Calculated properties

Within PBEsol, Hf2NbNi6Ga3 (Immm) (remark: doubtful: the cell and its end members may not have kept one structure) is found to have an energy of mixing from NbNi2Ga and HfNi2Ga in the Fm-3m structure of -4.985 meV/atom.